Computed values

Crystal  Space group  System  Theory  Remark  Result  experiment
purple plague (AuAl2)  -  -  DFT (PBE)  -  elastic constant C44 49.27 GPa; Poisson's ratio (Hill average) 0.337; longitudinal speed of sound in a polycrystal 4.564 km/s; transverse speed of sound in a polycrystal 2.261 km/s; elastic Debye temperature 285.1 K  Debye temperature = 297 K (CaF2 type, calorimetric, from 1.4-4.2 K heat capacity, low-temperature calorimetry)
Mo1 Nb1 S4  Cmmm  -  r2SCAN meta-GGA  -  density 4.520 g/cm³; mean distance to the nearest neighbour 2.402 Å; lattice constant a 8.374 Å; lattice constant b 8.429 Å; lattice constant c 3.301 Å; mean distance from the Nb site to its 6 nearest neighbours 2.444 Å  -
LaTe2I2  -  sheet, on the lattice of HfTe2I2  DFT (PBEsol)  doubtful  hole mass (harmonic mean over directions) 0.555 m_e  -
Co2 K6 O5  P4_2/mnm  -  PBE+U  -  formation energy -1.44 eV per atom  -
O7 Te1 Zn4  F-43m  -  DFT-LDA  -  longitudinal speed of sound in a polycrystal 6.063 km/s; transverse speed of sound in a polycrystal 2.509 km/s; elastic Debye temperature 361.5 K  -
ordered Cd0.25Hg0.375Zn0.375S  P3m1  -  HSE06@PBE  -  theoretical smallest direct gap 1.157 eV  -
ordered LiCl0.5Br0.5  R-3m  +0.75% shear strain between [1-100] and [0001]  DFT (PBE)  -  mean distance to the nearest neighbour 2.634 Å; shortest distance from Cl to its first shell of neighbours 2.609 Å; longest distance from Cl to its first shell of neighbours 2.626 Å  -
ScAl2B2N5  R3m  -  DFT (PBEsol)  -  density 3.403 g/cm³; mean distance to the nearest neighbour 1.715 Å; lattice constant a 2.956 Å; lattice constant c 36.87 Å; mean distance from the Sc site to its 4 nearest neighbours 2.003 Å  -
ordered Al0.5Ga0.5P  R3m  -  revPBE  doubtful: it includes the strain energy of another functional's geometry  energy relative to the P-4m2 order -0.659 meV/atom  -
Co1 Rh1  R-3m  +3.6% biaxial strain in the (11-20) plane, other dimensions held  DFT (PBE)  -  magnetic moment 1.27 μB per atom  -
ordered In0.5Sc0.5N  P3m1  +2% biaxial strain in the (0001) plane  GW (G0W0@PBE)  -  theoretical band gap 1.92 eV  -
ordered Mg0.75Cd0.25F2  Cmmm  +3% uniaxial strain along [100]  DFT (PBEsol)  -  electron effective mass 0.56 electron masses  -